DFT results

Crystal	Case	Method	Remark	Shortest edge of the pseudocubic cell [Å]	Middle edge of the pseudocubic cell [Å]	Longest edge of the pseudocubic cell [Å]
gadolinium-doped ZrO$_2$, antipolar orthorhombic phase (Pbca), 6.25% of cation sites doped, 1.56% of oxygen sites vacant as compensation	in-plane cell vectors of the polar phase's (111) plane scaled by +3% biaxial strain, own orientation of lowest energy, one special quasi-random Zr$_{30}$Gd$_2$O$_{63}$ cell	DFT-LDA	not checked against measurements	5.100	5.107	5.266
polar orthorhombic (Pca21) ZrO$_2$ with Ce on 6.25% of the cation sites	in-plane cell vectors of the polar phase's (111) plane scaled by -1% biaxial strain, own orientation of lowest energy, one special quasi-random Zr$_{30}$Ce$_2$O$_{64}$ cell	r2SCAN meta-GGA	not checked against measurements	5.085	5.114	5.277